DFT results

the Bethe-Salpeter equation (on r²SCAN's bands) gives Rb2ScInO4 (space group P2/m) (gap: HSE06) a BSE binding energy of the lowest singlet exciton of 0.367 eV, an energy of the first bright exciton relative to the lowest singlet exciton of 0.000 meV and an energy spacing from the lowest singlet exciton (S1) to the first nondark one of 0.000 meV.

DFT (r2SCAN) predicts that Mo3P2S2 (space group R3m) has a ρ(300 K) of 31 μΩ·cm.

DFT (r2SCAN) predicts that YAuSi (space group P63/mmc) has a density ρ of 8.40 g/cm^3, an E_hull (compound itself excluded from the hull) of -29 meV per atom, a cohesive energy of 4.99 eV atom⁻¹ and a Fermi-level density of states of 0.44 per eV per atom.

DFT (r2SCAN) gives ScAlCO (space group P-3m1) a magnetic moment of 0.0 Bohr magnetons per atom.

DFT (r2SCAN) predicts that YGaGeO5 (space group Pbam) has a density ρ of 5.86 g/cm^3, an E_hull (compound itself excluded from the hull) of 10 meV per atom and a cohesive energy of 5.73 eV atom⁻¹.

r²SCAN, from the Fermi surface gives Rh3Te4 (space group C2/m) a ⟨ħω_p⟩ of 3.53 eV.

linear response in PBEsol predicts that LuPtAu (space group I4mm) has an electron-phonon mass enhancement parameter λ of 0.29.

DFT-PBEsol predicts that Ba2GaGe3F2 (space group P-4m2) has a V/N of 22 A^3/atom.

r²SCAN+rVV10 gives YThTe4I (space group Pmm2) a formation energy from the elements of -1.3 eV atom⁻¹.

hybrid DFT (HSE06) gives ZnCrO4 (space group Cmcm) a calculated direct band gap of 3.38 eV.

hybrid DFT (HSE06) gives AgAu3O6 (space group P1) a calculated band gap of 1.9 eV.

r²SCAN+rVV10 predicts that Sr2Pr5Pt7 (space group Pnma) has a V/N of 25 A^3/atom.